At the HSE06 level, an O vacancy near the interfaces of HfO2 over SiO2 on Si(110) (SiO2 side of interface 1 between the upper Si(110) surface and amorphous SiO2, depth 2.5 Å, site coordinated to 2 Si) (remark: one site in one model; one charge is only metastable; not converged with the cell's size; this method missed its lab check; includes rebonding) shows a vertical charge transition level above the Si VBM (charge +1 → 0) of 1.81 eV, a structural relaxation energy after vertical charging, q = +1 to q = 0 of 3.79 eV and a mass-weighted atomic displacement on charge capture or emission, ΔQ (+1/0) of 14.5 amu^½ Å.
At the HSE06 level, a Si dangling bond (backed by three Si) near the interface of SiO2 on Si(001) (model 3) (0.9 Å into the Si from interface 2) (remark: one site in one model; this method failed its lab check) shows a vertical charge transition level above the Si VBM (charge 0 → -1) of 1.16 eV, a structural relaxation energy after vertical charging, q = 0 to q = -1 of 0.22 eV, a vertical charge transition level above the Si VBM (charge -1 → 0) of 0.62 eV, a structural relaxation energy after vertical charging, q = -1 to q = 0 of 0.32 eV and a mass-weighted atomic displacement on charge capture or emission, ΔQ (0/-1) of 2.3 amu^½ Å.